1. amorphous InGaZnO4 (cooled at 3 K/ps), Ga atom (bonded to 5 O; 3.76 Å from the defect) at an O vacancy holding two H (charge 0; as two H on metals; the missing O was bonded to 2 In and 1 Ga; nearest metals Ga at 1.9 Å, In at 2.0 Å, In at 2.5 Å, Zn at 3.1 Å and Ga at 3.4 Å): DFT (r2SCAN) (remark: not checked against measurements; a learned potential made the glass; with the core hole its sign may differ) initial-state Ga 1s core-level binding energy shift relative to the Ga average in the defect-free film 0.26 eV, ΔE_B(Ga 1s, initial state) with respect to the same site in the defect-free cell -0.07 eV